Simulation summary

Compound & Symmetry & System & Functional & Remark & Result \\
\hline
electron-induced heterolytic cleavage BHF$_2$ → BHF⁺ + F⁻ in the gas phase & - & - & PBE0-D3(BJ)//ωB97X-D3(BJ) & not checked against measurements & minimum energy thermochemically required for the reaction at 0 K 12.11 eV \\
Co grown pseudomorphically on the clean MgO(100) surface & - & 1 ML thick & r²SCAN+rVV10 & - & work function, φ 4.73 eV; minimum first-layer–substrate O distance 2.15 angstrom; Bader charge per atom in the first layer -0.06 e; absolute Hirshfeld spin moment per atom of the top layer 2.14 μ_B; surface d-band center vs. E$_F$, top layer -1.04 eV \\
wet-etch step in which HF and H$_3$O⁺ in water jointly break the In-O bond of the In$_2$O$_3$ cluster model In(OH)F(H$_2$O)-OIn(OH)$_2$(H$_2$O) & - & reactants plus 3 explicit H2O, preformed etchant complex conc. 1 M, incoming group attaches to the metal first & ωB97M-V/SMD//B3LYP-D4 & this method missed its lab check; the metal has fewer neighbors than in many solids, so may react far more easily than its film; the metal may hold too few waters; ωB97M-V's barriers on metals are below measured ones; forms with a further bridge, which can be much lower, were left out & effective activation Gibbs energy at 25 °C (maximum rise above the lowest preceding minimum, reactants included) 48.4 kJ/mol; log10 of the Eyring rate constant per bond (s⁻¹) at 25 °C and 1 M preassociated etchant 4.3 \\
Al (aluminum) & Fm-3m & cleavage fracture along a (111) sheet of H_i defects, 1 H per 9 primitive in-plane unit cells (planar density 1.61 × 10¹⁴ cm⁻²), electrically neutral cell, fracture plane between layers initially 2.30 Å apart & RPBE on rescaled r²SCAN geometries & not checked against measurements & change in rigid work of separation per H atom relative to the pure crystal -0.45 eV; ideal cleavage strength (rigid separation, estimated at the opening where the r2SCAN stress peaks) 10.1 GPa; estimated change in peak cohesive stress (σ$_{max}$ − σ$_{max}$,pure)/σ$_{max}$,pure at the r2SCAN peak-traction opening -7.5 % \\